First-principles data

We ran DFT (LDA) on the (010) surface of Ga4AlAs5 [Cm] (8.0 Å film) and found that its electron affinity (EA) is 4.31 eV.